Q: What does HSE06 give for ArBeB2O3F2 (R32)?
A: The calculated bandgap energy is 9.22 eV.